DFT results

a shorted capacitor of polar (Pca21) Hf0.5Zr0.5O2 (001) between Ti-ended TiN(111) electrodes, 8 cation planes thick, ordered alloy, rock-salt TiN strained to fit the film, abrupt single-domain model, polarization counted from cubic fluorite, with Ti in place of all the outermost cations at its top interface, polarized toward the top interface, planes counted from the interface that the polarization points away from
functional: r2SCAN+rVV10
remark: not checked against measurements; the film became distorted at an interface
out-of-plane polar shift between the cation and anion sublattices at cation layer 2: 0.26 Å
out-of-plane polar shift between the cation and anion sublattices at cation layer 3: 0.27 Å
out-of-plane polar shift between the cation and anion sublattices at cation layer 4: 0.28 Å
out-of-plane polar shift between the cation and anion sublattices at cation layer 5: 0.28 Å
out-of-plane polar shift between the cation and anion sublattices at cation layer 6: 0.27 Å
out-of-plane polar shift between the cation and anion sublattices at cation layer 7: 0.26 Å

MoSi2(001)/Pca2_1-Hf0.5Zr0.5O2(001)/MoSi2(001) junction in short circuit with Si termination of both electrodes, 8 cation planes thick, ordered alloy, tetragonal MoSi2 strained to fit the film, abrupt single-domain model, polarization counted from cubic fluorite, planes counted from the interface that the polarization points away from
functional: r2SCAN+rVV10
remark: not checked against measurements
out-of-plane polar shift between the cation and anion sublattices at cation layer 2: 0.32 Å
out-of-plane polar shift between the cation and anion sublattices at cation layer 3: 0.33 Å
out-of-plane polar shift between the cation and anion sublattices at cation layer 4: 0.33 Å
out-of-plane polar shift between the cation and anion sublattices at cation layer 5: 0.33 Å
out-of-plane polar shift between the cation and anion sublattices at cation layer 6: 0.34 Å
out-of-plane polar shift between the cation and anion sublattices at cation layer 7: 0.35 Å

shorted metal-ferroelectric-metal structure of Pca2_1 Hf0.5Zr0.5O2(001) with N-terminated TaN(111) as top and bottom electrodes, 8 cation planes thick, ordered alloy, rock-salt TaN strained to fit the film, abrupt single-domain model, polarization counted from cubic fluorite, polarity named as it started, planes counted from the interface that the polarization points away from
functional: r2SCAN+rVV10
remark: not checked against measurements; the film didn't stay uniform, so its phase and any polarization are only the starting ones; an electrode reconstructed
out-of-plane polar shift between the cation and anion sublattices at cation layer 2: 0.53 Å
out-of-plane polar shift between the cation and anion sublattices at cation layer 3: 0.54 Å
out-of-plane polar shift between the cation and anion sublattices at cation layer 4: 0.55 Å
out-of-plane polar shift between the cation and anion sublattices at cation layer 5: 0.55 Å
out-of-plane polar shift between the cation and anion sublattices at cation layer 6: 0.56 Å
out-of-plane polar shift between the cation and anion sublattices at cation layer 7: 0.56 Å

shorted metal-ferroelectric-metal structure of Pca2_1 Hf0.5Zr0.5O2(001) with Mo(110) as top and bottom electrodes, 8 cation planes thick, ordered alloy, bcc Mo strained to fit the film, abrupt single-domain model, polarization counted from cubic fluorite, with W in place of all the outermost cations and 1 O added for each outermost cation at its top interface, polarized toward the top interface, planes counted from the interface that the polarization points away from
functional: r2SCAN+rVV10
remark: not checked against measurements
out-of-plane polar shift between the cation and anion sublattices at cation layer 2: 0.27 Å
out-of-plane polar shift between the cation and anion sublattices at cation layer 3: 0.28 Å
out-of-plane polar shift between the cation and anion sublattices at cation layer 4: 0.29 Å
out-of-plane polar shift between the cation and anion sublattices at cation layer 5: 0.29 Å
out-of-plane polar shift between the cation and anion sublattices at cation layer 6: 0.30 Å
out-of-plane polar shift between the cation and anion sublattices at cation layer 7: 0.31 Å

a shorted capacitor of polar (Pca21) Hf0.5Zr0.5O2 (001) between W(110) electrodes, 8 cation planes thick, ordered alloy, bcc W strained to fit the film, abrupt single-domain model, polarization counted from cubic fluorite, with 1/2 O removed for each outermost cation at its top interface, polarized away from the top interface, planes counted from the interface that the polarization points away from
functional: r2SCAN+rVV10
remark: not checked against measurements
out-of-plane polar shift between the cation and anion sublattices at cation layer 2: 0.29 Å
out-of-plane polar shift between the cation and anion sublattices at cation layer 3: 0.31 Å
out-of-plane polar shift between the cation and anion sublattices at cation layer 4: 0.31 Å
out-of-plane polar shift between the cation and anion sublattices at cation layer 5: 0.31 Å
out-of-plane polar shift between the cation and anion sublattices at cation layer 6: 0.32 Å
out-of-plane polar shift between the cation and anion sublattices at cation layer 7: 0.32 Å

shorted metal-ferroelectric-metal structure of Pca2_1 Hf0.5Zr0.5O2(001) with O-terminated IrO2(100) as top and bottom electrodes, 8 cation planes thick, ordered alloy, rutile IrO2 strained to fit the film, abrupt single-domain model, polarization counted from cubic fluorite, polarized from bottom to top, with one O vacancy in the outermost layer at the bottom interface, one per 79 Å², neutral cell, planes counted from the interface that the polarization points away from
functional: r2SCAN+rVV10
remark: not checked against measurements; the film became distorted at an interface
out-of-plane polar shift between the cation and anion sublattices at cation layer 2: 0.12 Å
out-of-plane polar shift between the cation and anion sublattices at cation layer 3: 0.19 Å
out-of-plane polar shift between the cation and anion sublattices at cation layer 4: 0.20 Å
out-of-plane polar shift between the cation and anion sublattices at cation layer 5: 0.21 Å
out-of-plane polar shift between the cation and anion sublattices at cation layer 6: 0.20 Å
out-of-plane polar shift between the cation and anion sublattices at cation layer 7: 0.19 Å

a shorted capacitor of polar (Pca21) Hf0.5Zr0.5O2 (001) between CoAl(110) electrodes, 8 cation planes thick, ordered alloy, CsCl-type CoAl strained to fit the film, abrupt single-domain model, polarization counted from cubic fluorite, polarized from bottom to top, with one O moved from the film's outermost layer into the electrode at the bottom interface, one per 79 Å², neutral cell, planes counted from the interface that the polarization points away from
functional: r2SCAN+rVV10
remark: not checked against measurements; the electrode is strained by up to 6.9%
out-of-plane polar shift between the cation and anion sublattices at cation layer 2: 0.33 Å
out-of-plane polar shift between the cation and anion sublattices at cation layer 3: 0.34 Å
out-of-plane polar shift between the cation and anion sublattices at cation layer 4: 0.34 Å
out-of-plane polar shift between the cation and anion sublattices at cation layer 5: 0.34 Å
out-of-plane polar shift between the cation and anion sublattices at cation layer 6: 0.35 Å
out-of-plane polar shift between the cation and anion sublattices at cation layer 7: 0.37 Å